We ran HSE06 on r2SCAN+rVV10 geometries on a 5-layer stack of MoS2 in AbA CaC AbA CaC AcA stacking (sites lettered from the bottom, anions in capitals) (remark: not checked against measurements) and found that its valence-band maximum (VBM) at Γ vs. vacuum above the slab is -5.729 eV, its proportion of the valence-band-edge state localised in layer 1 from the bottom is 6 %, its proportion of the valence-band-edge state localised in layer 2 from the bottom is 27 %, its proportion of the valence-band-edge state localised in layer 3 from the bottom is 41 %, its proportion of the valence-band-edge state localised in layer 4 from the bottom is 22 % and its proportion of the valence-band-edge state localised in layer 5 from the bottom is 3 %.